Simulation summary

FrRuF6 (R-3m), neutral F interstitial, 24-atom cell, from the pure elements by DFT-PBEsol → formation energy E_f 1.07 eV
orthorhombic OSY (Cmce, No. 64), neutral oxygen vacancy (V_O), 36-atom cell, from the pure elements by DFT-PBEsol (remark: doubtful: it relaxed to a cell whose proportions differ from the given one's by over 8%) → formation energy E_f 6.42 eV
tetragonal CoFeHf8Zn2 (I4/mmm, No. 139) by rVV10+SOC → average DOS within approximately ±0.4 eV of the Fermi level 0.767 states/eV per atom, max. atomic spin moment ms 0.840 μB, magnitude of the largest atomic orbital magnetic moment 0.052 μB
orthorhombic NbPt5Ta3 (Imm2, No. 44) by DFT-PBEsol → average DOS within approximately ±0.4 eV of the Fermi level 0.880 states/eV per atom, mixing enthalpy with respect to I4/mmm Ta4Pt5 and I4/mmm Nb4Pt5 -1.903 meV per atom
Ti3MnPd4 (P4/mmm) by PET-OMat-S (machine-learned potential) → lowest optical phonon frequency at Γ (imaginary shown as negative) 55.17 cm-1
Hf5Ta2C7 (C2/m), neutral C vacancy (site 4 of 4), 42-atom cell by hybrid DFT (HSE06) → average DOS within approximately ±0.4 eV of the Fermi level 0.180 states/eV per atom
tetragonal CaMgSn (P4/nmm, No. 129), bismuth-for-tin substitution (Bi_Sn), 1 in 8 by vdW-DF2 (remark: doubtful: it includes the strain energy of another functional's geometry) → substitutional energy 0.06 eV
LaYSbTe (R3m), Mn substituting for Sb, 1 in 7 by DFT (LDA) → average DOS within approximately ±0.4 eV of the Fermi level 0.470 states/eV per atom
tetragonal B3N2P(100) (I-4m2, No. 119), 8.3 Å film by r²SCAN+D3(BJ)-ATM → calculated smallest valence-to-conduction band gap at the same k-point 1.701 eV
Ru4RhNi (P3m1), (11-20) surface, 4.0 Å film by hybrid DFT (HSE06) (remark: doubtful: it includes the strain energy of another functional's geometry) → surface energy σ 3.09 J m⁻²
delafossite silver indium oxide, cadmium-for-indium substitution (Cd_In), 1 in 7 by AM05 (remark: doubtful: it includes the strain energy of another functional's geometry) → substitutional energy 2.33 eV
rhombohedral ordered Zr0.75Ti0.25Te2 (R-3m, No. 166) by HSE06+D3(BJ) (remark: doubtful: it includes the strain energy of another functional's geometry) → formation energy per atom -0.93 eV/atom
orthorhombic Al2Co5Ir (Amm2, No. 38), neutral cobalt vacancy (V_Co) (site 2 of 3), 32-atom cell by r²SCAN+rVV10 (remark: doubtful: the cells may differ in a second way, such as a distortion that only some of them made, so their differences needn't come from the stated change) → average DOS within approximately ±0.4 eV of the Fermi level 0.664 states/eV per atom, spin polarization ratio near the Fermi energy -54.19 %, net magnetic moment of the simulation cell (spin only) 32.72 μB, max. atomic spin moment ms 2.137 μB
chalcopyrite BCuSe2, ruthenium-for-copper substitution (Ru_Cu), 1 in 8 by TPSS (remark: doubtful) → net magnetic moment of the simulation cell (spin only) 0.333 μB, max. atomic spin moment ms 0.200 μB
tetragonal AgNiPt4(110) (P4/mmm, No. 123), 7.8 Å film by DFT (r2SCAN) → average DOS within approximately ±0.2 eV of the Fermi level 0.966 states/eV per atom, spin polarization ratio near the Fermi energy -30.96 %, max. atomic spin moment ms 1.039 μB
tetragonal Ag2MgPt5(100) (I4/mmm, No. 139), 5.9 Å film by hybrid DFT (HSE06) → average DOS within approximately ±0.2 eV of the Fermi level 0.489 states/eV per atom